NaSbF6 (Fm-3m), p-type transport / r²SCAN with spin–orbit coupling (remark: The holes are so heavy that they may hop rather than move in bands, which the calculation assumes) / thermopower at 900 K for a doping level of 1e+18 cm⁻³: 904 uV/K / thermopower at 900 K for a doping level of 1e+19 cm⁻³: 706 uV/K / thermopower at 900 K for a doping level of 1e+20 cm⁻³: 507 uV/K / thermopower at 900 K for a doping level of 1e+21 cm⁻³: 308 uV/K
Ga7BN8 (Cm), holes / HSE06 with spin–orbit coupling / thermopower at 900 K for a doping level of 1e+18 cm⁻³: 771 uV/K / thermopower at 900 K for a doping level of 1e+19 cm⁻³: 573 uV/K / thermopower at 900 K for a doping level of 1e+20 cm⁻³: 376 uV/K / thermopower at 900 K for a doping level of 1e+21 cm⁻³: 189 uV/K
gold indium tin sulfide (AuInSnS3) (Cmcm), conduction electrons / r²SCAN with spin–orbit coupling (remark: The undoped crystal's own electrons and holes change the coefficient by 10 μV/K or more up to 10¹⁸ per cm³ at 900 K, and the second set's often at heavier doping and lower temperature too. Those values hang on the gap, and on giving electrons and holes the same relaxation time. r2SCAN usually makes a gap too narrow. HSE06 gives these bands a gap of 1.26 eV) / thermopower at 900 K for a doping level of 1e+18 cm⁻³: -444 uV/K / thermopower at 900 K for a doping level of 1e+19 cm⁻³: -479 uV/K / thermopower at 900 K for a doping level of 1e+20 cm⁻³: -288 uV/K / thermopower at 900 K for a doping level of 1e+21 cm⁻³: -119 uV/K
Ba3YInS6 (R-3c), electrons / HSE06 with spin–orbit coupling / thermopower at 900 K for a doping level of 1e+18 cm⁻³: -691 uV/K / thermopower at 900 K for a doping level of 1e+19 cm⁻³: -494 uV/K / thermopower at 900 K for a doping level of 1e+20 cm⁻³: -304 uV/K / thermopower at 900 K for a doping level of 1e+21 cm⁻³: -140 uV/K
magnesium mercury telluride (MgHg2Te3) (Cmc2_1), conduction electrons / HSE06 with spin–orbit coupling / thermopower at 900 K for a doping level of 1e+18 cm⁻³: -330 uV/K / thermopower at 900 K for a doping level of 1e+19 cm⁻³: -158 uV/K
zirconium sulfide (ZrS2) (P6_3mc), p-type transport / HSE06 with spin–orbit coupling / thermopower at 900 K for a doping level of 1e+18 cm⁻³: 708 uV/K / thermopower at 900 K for a doping level of 1e+19 cm⁻³: 510 uV/K / thermopower at 900 K for a doping level of 1e+20 cm⁻³: 314 uV/K / thermopower at 900 K for a doping level of 1e+21 cm⁻³: 138 uV/K
TlAlF4 (I4/mcm), electrons / r²SCAN with spin–orbit coupling / thermopower at 900 K for a doping level of 1e+18 cm⁻³: -702 uV/K / thermopower at 900 K for a doping level of 1e+19 cm⁻³: -504 uV/K / thermopower at 900 K for a doping level of 1e+20 cm⁻³: -309 uV/K / thermopower at 900 K for a doping level of 1e+21 cm⁻³: -133 uV/K
ordered Hg0.5Zn0.5Se (I-42d), p-type transport / r²SCAN with spin–orbit coupling (remark: The undoped crystal's own electrons and holes change the coefficient by 10 μV/K or more up to 10¹⁸ per cm³ at 600 K and up to 10¹⁹ at 900 K, and the second set's often at heavier doping and lower temperature too. Those values, of which some even have their sign reversed, hang on the gap, and on giving electrons and holes the same relaxation time. r2SCAN usually makes a gap too narrow. HSE06 gives these bands a gap of 0.92 eV) / thermopower at 900 K for a doping level of 1e+18 cm⁻³: -126 uV/K / thermopower at 900 K for a doping level of 1e+19 cm⁻³: 344 uV/K / thermopower at 900 K for a doping level of 1e+20 cm⁻³: 280 uV/K / thermopower at 900 K for a doping level of 1e+21 cm⁻³: 131 uV/K
orthorhombic WTe2, conduction electrons / r²SCAN with spin–orbit coupling (remark: The undoped crystal's own electrons and holes change the coefficient by 10 μV/K or more up to 10²⁰ per cm³ at 300 K, up to 10²⁰ at 600 K and up to 10²¹ at 900 K, and the second set's often at heavier doping and lower temperature too. Those values hang on the overlap, and on giving electrons and holes the same relaxation time. r2SCAN can close a real gap. HSE06 gives these bands no gap) / thermopower at 900 K for a doping level of 1e+18 cm⁻³: -31 uV/K / thermopower at 900 K for a doping level of 1e+19 cm⁻³: -33 uV/K / thermopower at 900 K for a doping level of 1e+20 cm⁻³: -47 uV/K / thermopower at 900 K for a doping level of 1e+21 cm⁻³: -74 uV/K
ZnAl2GeN4 (I-42m), p-type transport / r²SCAN with spin–orbit coupling / thermopower at 900 K for a doping level of 1e+18 cm⁻³: 850 uV/K / thermopower at 900 K for a doping level of 1e+19 cm⁻³: 652 uV/K / thermopower at 900 K for a doping level of 1e+20 cm⁻³: 454 uV/K / thermopower at 900 K for a doping level of 1e+21 cm⁻³: 262 uV/K
Cu2CdSiSe3S (Cm), conduction electrons / r²SCAN with spin–orbit coupling (remark: The undoped crystal's own electrons and holes change the coefficient by 10 μV/K or more up to 10¹⁸ per cm³ at 900 K, and the second set's often at heavier doping and lower temperature too. Those values hang on the gap, and on giving electrons and holes the same relaxation time. r2SCAN usually makes a gap too narrow. HSE06 gives these bands a gap of 1.64 eV) / thermopower at 900 K for a doping level of 1e+18 cm⁻³: -389 uV/K / thermopower at 900 K for a doping level of 1e+19 cm⁻³: -213 uV/K / thermopower at 900 K for a doping level of 1e+20 cm⁻³: -91 uV/K
calcium copper sulfide (CaCu2S2) (P-3m1), p-type transport / HSE06 with spin–orbit coupling / thermopower at 900 K for a doping level of 1e+18 cm⁻³: 727 uV/K / thermopower at 900 K for a doping level of 1e+19 cm⁻³: 529 uV/K / thermopower at 900 K for a doping level of 1e+20 cm⁻³: 334 uV/K / thermopower at 900 K for a doping level of 1e+21 cm⁻³: 154 uV/K
C16H16CdO10S (C2), conduction electrons / r²SCAN with spin–orbit coupling (remark: The electrons are so heavy that they may hop rather than move in bands, which the calculation assumes) / thermopower at 900 K for a doping level of 1e+18 cm⁻³: -748 uV/K / thermopower at 900 K for a doping level of 1e+19 cm⁻³: -550 uV/K / thermopower at 900 K for a doping level of 1e+20 cm⁻³: -350 uV/K / thermopower at 900 K for a doping level of 1e+21 cm⁻³: -140 uV/K
rubidium zinc beryllium fluoride (RbZnBe3F9) (P-6c2), p-type transport / r²SCAN with spin–orbit coupling (remark: The holes are so heavy that they may hop rather than move in bands, which the calculation assumes) / thermopower at 900 K for a doping level of 1e+18 cm⁻³: 853 uV/K / thermopower at 900 K for a doping level of 1e+19 cm⁻³: 654 uV/K / thermopower at 900 K for a doping level of 1e+20 cm⁻³: 456 uV/K / thermopower at 900 K for a doping level of 1e+21 cm⁻³: 254 uV/K
double perovskite Sr2YNbO6, p-type transport / r²SCAN with spin–orbit coupling (remark: The holes are so heavy that they may hop rather than move in bands, which the calculation assumes) / thermopower at 900 K for a doping level of 1e+18 cm⁻³: 909 uV/K / thermopower at 900 K for a doping level of 1e+19 cm⁻³: 711 uV/K / thermopower at 900 K for a doping level of 1e+20 cm⁻³: 513 uV/K / thermopower at 900 K for a doping level of 1e+21 cm⁻³: 316 uV/K
SrMg2O3 (Immm), holes / r²SCAN with spin–orbit coupling / thermopower at 900 K for a doping level of 1e+18 cm⁻³: 748 uV/K / thermopower at 900 K for a doping level of 1e+19 cm⁻³: 551 uV/K / thermopower at 900 K for a doping level of 1e+20 cm⁻³: 358 uV/K / thermopower at 900 K for a doping level of 1e+21 cm⁻³: 205 uV/K
calcium iridium phosphide (CaIr2P2) (P3_221), p-type transport / r²SCAN with spin–orbit coupling (remark: The undoped crystal's own electrons and holes change the coefficient by 10 μV/K or more up to 10¹⁸ per cm³ at 300 K, up to 10²⁰ at 600 K and up to 10²⁰ at 900 K, and the second set's often at heavier doping and lower temperature too. Those values, of which some even have their sign reversed, hang on the gap, and on giving electrons and holes the same relaxation time. r2SCAN usually makes a gap too narrow. HSE06 gives these bands a gap of 0.57 eV) / thermopower at 900 K for a doping level of 1e+18 cm⁻³: -60 uV/K / thermopower at 900 K for a doping level of 1e+19 cm⁻³: -41 uV/K / thermopower at 900 K for a doping level of 1e+20 cm⁻³: 124 uV/K / thermopower at 900 K for a doping level of 1e+21 cm⁻³: 162 uV/K
fcc LaH3, conduction electrons / r²SCAN with spin–orbit coupling (remark: The undoped crystal's own electrons and holes change the coefficient by 10 μV/K or more up to 10¹⁹ per cm³ at 300 K, up to 10²⁰ at 600 K and up to 10²⁰ at 900 K, and the second set's often at heavier doping and lower temperature too. Those values, of which some even have their sign reversed, hang on the gap, and on giving electrons and holes the same relaxation time. r2SCAN usually makes a gap too narrow. HSE06 gives these bands a gap of 0.21 eV) / thermopower at 900 K for a doping level of 1e+18 cm⁻³: 3 uV/K / thermopower at 900 K for a doping level of 1e+19 cm⁻³: -19 uV/K / thermopower at 900 K for a doping level of 1e+20 cm⁻³: -205 uV/K / thermopower at 900 K for a doping level of 1e+21 cm⁻³: -219 uV/K
HfGe2F8 (C2/m), p-type transport / HSE06 with spin–orbit coupling / thermopower at 900 K for a doping level of 1e+18 cm⁻³: 810 uV/K / thermopower at 900 K for a doping level of 1e+19 cm⁻³: 612 uV/K / thermopower at 900 K for a doping level of 1e+20 cm⁻³: 413 uV/K / thermopower at 900 K for a doping level of 1e+21 cm⁻³: 213 uV/K
rubidium lanthanum oxide (RbLaO2) (R-3m), p-type transport / HSE06 with spin–orbit coupling / thermopower at 900 K for a doping level of 1e+18 cm⁻³: 865 uV/K / thermopower at 900 K for a doping level of 1e+19 cm⁻³: 667 uV/K / thermopower at 900 K for a doping level of 1e+20 cm⁻³: 469 uV/K / thermopower at 900 K for a doping level of 1e+21 cm⁻³: 274 uV/K
Na2MgAlF7 weberite, p-type transport / r²SCAN with spin–orbit coupling (remark: The holes are so heavy that they may hop rather than move in bands, which the calculation assumes) / thermopower at 900 K for a doping level of 1e+18 cm⁻³: 892 uV/K / thermopower at 900 K for a doping level of 1e+19 cm⁻³: 694 uV/K / thermopower at 900 K for a doping level of 1e+20 cm⁻³: 496 uV/K / thermopower at 900 K for a doping level of 1e+21 cm⁻³: 298 uV/K
barium lanthanum indium sulfide (BaLa2In2S7) (Pbam), p-type transport / HSE06 with spin–orbit coupling / thermopower at 900 K for a doping level of 1e+18 cm⁻³: 725 uV/K / thermopower at 900 K for a doping level of 1e+19 cm⁻³: 527 uV/K / thermopower at 900 K for a doping level of 1e+20 cm⁻³: 333 uV/K / thermopower at 900 K for a doping level of 1e+21 cm⁻³: 159 uV/K
calcium ruthenium phosphide (CaRu2P2) (I4/mmm), conduction electrons / HSE06 with spin–orbit coupling / thermopower at 900 K for a doping level of 1e+18 cm⁻³: -2 uV/K / thermopower at 900 K for a doping level of 1e+19 cm⁻³: -2 uV/K / thermopower at 900 K for a doping level of 1e+20 cm⁻³: -2 uV/K / thermopower at 900 K for a doping level of 1e+21 cm⁻³: -2 uV/K
Sr3In4Pb (Cmcm), electrons / r²SCAN with spin–orbit coupling (remark: The undoped crystal's own electrons and holes change the coefficient by 10 μV/K or more up to 10²¹ per cm³ at 300 K, up to 10²¹ at 600 K and up to 10²¹ at 900 K, and the second set's often at heavier doping and lower temperature too. Those values, of which some even have their sign reversed, hang on the overlap, and on giving electrons and holes the same relaxation time. r2SCAN can close a real gap. HSE06 gives these bands no gap) / thermopower at 900 K for a doping level of 1e+18 cm⁻³: 5 uV/K / thermopower at 900 K for a doping level of 1e+19 cm⁻³: 5 uV/K / thermopower at 900 K for a doping level of 1e+20 cm⁻³: 2 uV/K / thermopower at 900 K for a doping level of 1e+21 cm⁻³: -18 uV/K
Bi3SbS6 (P21/m), electrons / HSE06 with spin–orbit coupling / thermopower at 900 K for a doping level of 1e+18 cm⁻³: -578 uV/K / thermopower at 900 K for a doping level of 1e+19 cm⁻³: -389 uV/K / thermopower at 900 K for a doping level of 1e+20 cm⁻³: -198 uV/K / thermopower at 900 K for a doping level of 1e+21 cm⁻³: -62 uV/K
Ag6SeSF2 (P1), conduction electrons / HSE06 with spin–orbit coupling / thermopower at 900 K for a doping level of 1e+18 cm⁻³: -543 uV/K / thermopower at 900 K for a doping level of 1e+19 cm⁻³: -348 uV/K / thermopower at 900 K for a doping level of 1e+20 cm⁻³: -175 uV/K
ZnSe2O5 (Pbcn), p-type transport / r²SCAN with spin–orbit coupling / thermopower at 900 K for a doping level of 1e+18 cm⁻³: 702 uV/K / thermopower at 900 K for a doping level of 1e+19 cm⁻³: 504 uV/K / thermopower at 900 K for a doping level of 1e+20 cm⁻³: 307 uV/K / thermopower at 900 K for a doping level of 1e+21 cm⁻³: 124 uV/K
thallium holmium selenide (TlHoSe2) (R-3m), p-type transport / DFT-HSE06 / thermopower at 900 K for a doping level of 1e+18 cm⁻³: 480 uV/K / thermopower at 900 K for a doping level of 1e+19 cm⁻³: 286 uV/K / thermopower at 900 K for a doping level of 1e+20 cm⁻³: 120 uV/K
Ba3SrMg2Si4O14 (Cm), conduction electrons / r²SCAN with spin–orbit coupling / thermopower at 900 K for a doping level of 1e+18 cm⁻³: -541 uV/K / thermopower at 900 K for a doping level of 1e+19 cm⁻³: -345 uV/K / thermopower at 900 K for a doping level of 1e+20 cm⁻³: -162 uV/K
calcium gold tin sulfide (CaAu2SnS4) (I222), p-type transport / HSE06 with spin–orbit coupling / thermopower at 900 K for a doping level of 1e+18 cm⁻³: 587 uV/K / thermopower at 900 K for a doping level of 1e+19 cm⁻³: 390 uV/K / thermopower at 900 K for a doping level of 1e+20 cm⁻³: 200 uV/K / thermopower at 900 K for a doping level of 1e+21 cm⁻³: 68 uV/K
MgAgAs-type ErPdSb, conduction electrons / DFT-HSE06 / thermopower at 900 K for a doping level of 1e+18 cm⁻³: 63 uV/K / thermopower at 900 K for a doping level of 1e+19 cm⁻³: -104 uV/K / thermopower at 900 K for a doping level of 1e+20 cm⁻³: -291 uV/K / thermopower at 900 K for a doping level of 1e+21 cm⁻³: -122 uV/K
rosiaite-type SrSb2O6, p-type transport / HSE06 with spin–orbit coupling (remark: The holes are so heavy that they may hop rather than move in bands, which the calculation assumes) / thermopower at 900 K for a doping level of 1e+18 cm⁻³: 906 uV/K / thermopower at 900 K for a doping level of 1e+19 cm⁻³: 708 uV/K / thermopower at 900 K for a doping level of 1e+20 cm⁻³: 509 uV/K / thermopower at 900 K for a doping level of 1e+21 cm⁻³: 312 uV/K